{"formula": "TiIrRuAl₆", "sg": "P4mm", "xc": "hybrid DFT (HSE06)", "D(E) averaged from about 0.2 eV below to about 0.2 eV above EF [states/eV per atom]": 0.251}
{"formula": "Na2NiZnO4", "sg": "P2/m", "case": "+2.4% uniaxial strain along [100], other dimensions held", "xc": "r2SCAN+rVV10", "D(E) averaged from about 0.2 eV below to about 0.2 eV above EF [states/eV per atom]": 0.241, "strain energy [meV per atom]": 4.121, "axial stress under uniaxial loading (tensile positive) [GPa]": 5.468}
{"formula": "Hf₄Mn", "sg": "I4/m", "case": "in the Ta₄Mn lattice", "xc": "vdW-DF-cx", "D(E) averaged from about 0.2 eV below to about 0.2 eV above EF [states/eV per atom]": 0.919}
{"formula": "YPd₂Al₃", "sg": "P6/mmm", "case": "+3% biaxial strain parallel to (10-10)", "xc": "HISS", "D(E) averaged from about 0.2 eV below to about 0.2 eV above EF [states/eV per atom]": 0.343, "strain energy [meV per atom]": 23.14, "average in-plane stress (tensile positive) [GPa]": 6.647}
{"formula": "ScHf3Ta2", "sg": "P-62m", "xc": "PBEsol+SOC", "D(E) averaged from about 0.2 eV below to about 0.2 eV above EF [states/eV per atom]": 1.248}
{"formula": "ZrNiCuAl", "sg": "F-43m", "xc": "rev-vdW-DF2", "D(E) averaged from about 0.2 eV below to about 0.2 eV above EF [states/eV per atom]": 0.449, "average Fermi velocity [10⁵ m/s]": 3.767, "Hill-averaged shear modulus GH [GPa]": 47.67, "Young's modulus (Voigt–Reuss–Hill average) [GPa]": 129.0, "elastic constant C11 [GPa]": 194.3, "elastic constant C12 [GPa]": 121.6}
{"formula": "TaSi₂C₃", "sg": "P3m1", "case": "uniaxial strain ∥ [0001]: -1%", "xc": "hybrid DFT (HSE06)", "D(E) averaged from about 0.2 eV below to about 0.2 eV above EF [states/eV per atom]": 0.255, "strain energy [meV per atom]": 1.526, "axial stress under uniaxial loading (tensile positive) [GPa]": -4.309}
{"formula": "LaAl₂Ge₂", "sg": "P-3m1", "xc": "rev-vdW-DF2", "D(E) averaged from about 0.2 eV below to about 0.2 eV above EF [states/eV per atom]": 0.360}
{"formula": "NbWMo₂", "sg": "F-43m", "xc": "LDA (VWN)", "D(E) averaged from about 0.2 eV below to about 0.2 eV above EF [states/eV per atom]": 0.487, "average Fermi velocity [10⁵ m/s]": 7.185}
{"formula": "Ag", "sg": "Fm-3m", "case": "+1.6% uniaxial strain along [111]", "xc": "SCC-DFTB (tight binding)", "D(E) averaged from about 0.2 eV below to about 0.2 eV above EF [states/eV per atom]": 0.338, "average Fermi velocity [10⁵ m/s]": 11.66, "strain energy [meV per atom]": 1.291, "axial stress under uniaxial loading (tensile positive) [GPa]": 1.468}
{"formula": "ScNi4Cu", "sg": "F-43m", "xc": "revTPSS", "D(E) averaged from about 0.2 eV below to about 0.2 eV above EF [states/eV per atom]": 1.038}
{"formula": "CdTi₂Mo", "sg": "P4/mmm", "case": "in the MgTi₂Mo lattice", "xc": "DFT (LDA)", "D(E) averaged from about 0.2 eV below to about 0.2 eV above EF [states/eV per atom]": 0.941, "average Fermi velocity [10⁵ m/s]": 3.075}
{"formula": "Ti2Pt2Ni2InAl", "sg": "P-4m2", "case": "at 9 GPa", "xc": "r2SCAN+SOC", "D(E) averaged from about 0.2 eV below to about 0.2 eV above EF [states/eV per atom]": 0.741}
{"formula": "IrIn₂", "sg": "P4/mmm", "xc": "DFT-PBEsol", "D(E) averaged from about 0.2 eV below to about 0.2 eV above EF [states/eV per atom]": 0.291, "average Fermi velocity [10⁵ m/s]": 8.135, "Hill-averaged shear modulus GH [GPa]": 47.06, "Young's modulus (Voigt–Reuss–Hill average) [GPa]": 124.0, "elastic constant C11 [GPa]": 178.6, "elastic constant C12 [GPa]": 55.84}
{"formula": "ZrNb2Si2C5", "sg": "P3m1", "xc": "MS-PBEl", "D(E) averaged from about 0.2 eV below to about 0.2 eV above EF [states/eV per atom]": 0.331}
{"formula": "MoB₃", "sg": "R-3m", "case": "+2.4% biaxial strain parallel to (0001)", "xc": "HSE12s", "D(E) averaged from about 0.2 eV below to about 0.2 eV above EF [states/eV per atom]": 0.097, "strain energy [meV per atom]": 19.99, "average in-plane stress (tensile positive) [GPa]": 14.48}